[r2SCAN+SOC] Cu4AgLa (F-43m): volume = 15.9 Å³/atom
[DFT-LDA] Sn2HfO6 (P-31m), -1.2% [0001] uniaxial strain: volume = 11.8 Å³/atom
[PET-MAD-S 1.6 (machine-learned potential)] AuCuAl2O4 (P-6m2): volume = 10.6 Å³/atom
[DFT (PBEsol)] PdSrBr6 (R-3) (remark: doubtful): static dielectric constant κ = 11.1
[hybrid DFT (HSE06)] TiAg4Te4 (I-42m): theoretical smallest direct gap = 1.851 eV
[PET-OMAD-S (machine-learned potential)] InNb3 (Pm-3n), under biaxial strain of +0.5% in the (110) plane: strain energy per atom = 0.338 meV/atom, average of the two in-plane principal stresses (tension taken as positive) = 0.562 GPa
[DFT (r2SCAN)] W2NbTa3 (P4/mmm) (remark: without LO-TO splitting): ω_max(Γ) = 207 cm⁻¹
[hybrid DFT (HSE06)] HgCd2S2Se (R3m): theoretical band gap = 0.93 eV
[vdW-DF3-opt2] Ti2Pt2Ni2InAl (P-4m2): DOS near EF (about ±0.2 eV) = 0.802 states/eV per atom
[DFT (PBEsol)] Zn3PdAg (C2/c), on the lattice of Ni3PdAg: lowest q = 0 optical phonon frequency ν_opt (minus sign if imaginary) = 68.71 cm⁻¹
[PBEsol+D3] calcium trisulfide (Aea2): lowest q = 0 optical phonon frequency ν_opt (minus sign if imaginary) = -52.65 cm⁻¹
[optPBE-vdW] IrNbSi2 (Pmc2_1): E_form = -0.32 eV atom⁻¹